| Compound | Method | Energy relative to the P1 structure [meV/atom] |
|---|---|---|
| high quartz (SiO2) | GGA-PBE | -25.17 |